{"formula": "Sc-Ga-Al compound ScGaAl", "case": "slab cut parallel to the (001) plane, ca. 8 Å thick, in the ordered crystal's own setting, outermost Ga sites occupied by Cd", "xc": "PBEsol", "mean distance to the nearest neighbour [Å]": 2.684, "height between the outermost atoms [Å]": 7.013, "distance from a replaced site to the nearest atom of the rest of the film [Å]": 2.760}
{"formula": "tetragonal RbCl2 (rubidium chloride)", "sg": "I4/mmm, #139", "case": "(100) slab, 11.2 Å slab", "xc": "HSE06", "mean distance to the nearest neighbour [Å]": 2.669, "distance between the film's outermost nuclei [Å]": 8.907, "shortest distance between two atoms [Å]": 2.047}
{"formula": "Ti2W", "sg": "I4/mmm", "case": "(110) surface, 11.3 Å film", "xc": "r2SCAN", "mean distance to the nearest neighbour [Å]": 2.625, "distance between the film's outermost nuclei [Å]": 8.928, "shortest distance between two atoms [Å]": 2.570}
{"formula": "tetragonal Nb-Pd compound Nb3Pd2", "sg": "I4/mmm, #139", "case": "(101) slab, 5.5 Å slab", "xc": "r2SCAN", "mean distance to the nearest neighbour [Å]": 2.677, "distance between the film's outermost nuclei [Å]": 5.006, "shortest distance between two atoms [Å]": 2.600}
{"formula": "Ba2CaTeO6", "case": "slab cut parallel to the (110) plane, thickness ≈ 12 Å, Se substituted for the outermost O", "xc": "PBEsol", "mean distance to the nearest neighbour [Å]": 2.185, "height between the outermost atoms [Å]": 13.43, "distance from a replaced site to the nearest atom of the rest of the film [Å]": 2.849}
{"formula": "tetragonal Mo-Cu-Al compound MoCuAl4", "sg": "P4/mmm, #123", "case": "(101) slab, 16.9 Å slab", "xc": "r2SCAN", "mean distance to the nearest neighbour [Å]": 2.490, "distance between the film's outermost nuclei [Å]": 14.89, "shortest distance between two atoms [Å]": 2.403}
{"formula": "tetragonal FeCoHfSi2 (iron cobalt hafnium silicide)", "sg": "I-4m2, #119", "case": "(100) slab, 7.5 Å slab", "xc": "r2SCAN", "mean distance to the nearest neighbour [Å]": 2.322, "distance between the film's outermost nuclei [Å]": 5.910, "shortest distance between two atoms [Å]": 2.166}
{"formula": "monoclinic ordered Cd0.25Hg0.25Zn0.5Te", "sg": "Cm, #8", "case": "(010) slab, 11.1 Å slab", "xc": "HSE06", "mean distance to the nearest neighbour [Å]": 2.675, "distance between the film's outermost nuclei [Å]": 9.548, "shortest distance between two atoms [Å]": 2.580}